DFT results

dehydrated amorphous SiO₂ with 1.4 free OH groups per nm² and strained, exposed Si atoms, reaction O-H* + SiHCl3 → O-SiHCl2* + HCl, cell footprint 1.45 nm², gas pressure set to 10 Pa; transition-state theory on r²SCAN+rVV10 (remark: this method missed its lab check on sticking probabilities; a higher saddle may lie on the way; one patch of a glass that a learned potential made; the slab has a lower form; with estimated vibrations); log10 A (s⁻¹), reaction from the adsorbed state, 250 °C 11.5; base-10 logarithm of the unimolecular rate constant from the adsorbed state in s⁻¹ at 250 °C 3.0
AlN(0001), with NH2 on three in four of the top Al atoms and NH3 on the rest, reaction N-H* + Ru(chd)(CO)3 → N-Ru(CO)3(chd·H)* (with further changes of bonds; Ru(chd)(CO)3 = tricarbonyl(1,3-cyclohexadiene)ruthenium), 1.00 nm² cell, gas at 10 Pa; transition-state theory on r²SCAN+rVV10 (remark: this method missed its lab check on sticking probabilities; the polar slab has an unscreened field; with estimated vibrations); log10 A (s⁻¹), reaction from the adsorbed state, 250 °C 13.6; base-10 logarithm of the unimolecular rate constant from the adsorbed state in s⁻¹ at 250 °C -10.9